Computed values

crystal & theory & remark & result \\
\hline
amorphous Al$_{0.8}$Ga$_{0.2}$O$_{1.5}$ on a monolayer MoSe$_{2}$ substrate & r2SCAN with hybrid band edges & a learned potential made the glass; this method failed its lab check & electron barrier 0.948 eV \\
I4$_{1}$md NbAs(001)/R$\bar{3}$c Ba$_{3}$W$_{2}$O$_{9}$(11$\bar{2}$0) & r2SCAN+rVV10 with HSE06 band edges & this method failed a lab check: a barrier's change between two metals on one substrate & electron barrier 3.46 eV; hole barrier 1.46 eV \\
Fm$\bar{3}$m NdTe(100)/F$\bar{4}$3m BP(100) & r2SCAN+rVV10 with HSE06 band edges & this method failed a lab check: a barrier's change between two metals on one substrate; 4f levels left out & electron barrier 1.48 eV; hole barrier 0.46 eV \\
amorphous Ti$_{0.8}$La$_{0.2}$O$_{1.9}$ on a monolayer MoS$_{2}$ substrate & r2SCAN with hybrid band edges & a learned potential made the glass; this method failed its lab check & electron barrier 0.95 eV \\
Al–InGaAs$_{2}$(001) interface & r2SCAN with HSE06 band edges & this method failed a lab check: a barrier's change between two contacts on one III–V crystal; this method failed a lab check: a barrier's change between two nitrides or other such compounds on Si or Ge & electron barrier -0.13 eV; hole barrier 0.65 eV \\
W–InGaAs$_{2}$(001) interface & r2SCAN with HSE06 band edges & this method failed a lab check: a barrier's change between two contacts on one III–V crystal; this method failed a lab check: a barrier's change between two nitrides or other such compounds on Si or Ge & electron barrier -0.10 eV; hole barrier 0.62 eV \\
Tl on Cd2SeTe(001) & r2SCAN with HSE06 band edges & this method failed a lab check: a barrier's change between two contacts on one III–V crystal; this method failed a lab check: a barrier's change between two nitrides or other such compounds on Si or Ge & electron barrier 0.00 eV \\
P6/mmm LaGa2(10-12) on F-43m SiC(100) & r2SCAN+rVV10 with HSE06 band edges & this method failed a lab check: a barrier's change between two metals on one substrate & electron barrier 1.26 eV; hole barrier 0.97 eV \\
P4/mmm TiAlN$_{2}$(001) [rock salt (100)]/Fm$\bar{3}$m PbF$_{2}$(111) & r2SCAN+rVV10 with HSE06 band edges & this method failed a lab check: a barrier's change between two metals on one substrate & electron barrier 1.17 eV \\
amorphous Ti$_{0.9}$Y$_{0.1}$O$_{1.19}$N$_{0.51}$ on a SiGe$_{3}$ substrate & r2SCAN with hybrid band edges & a learned potential made the glass; this method failed its lab check & electron barrier 0.53 eV \\
As(0001)/monolayer Bi$_{2}$Se$_{3}$ contact & r2SCAN+rVV10 with HSE06 band edges & this method failed a lab check: a barrier's change between two contacts, against spectra & electron barrier -0.813 eV \\
Bi(01$\bar{1}$2)/monolayer BiOCl contact & r2SCAN+rVV10 with HSE06 band edges & this method failed a lab check: a barrier's change between two contacts, against spectra & electron barrier -0.331 eV \\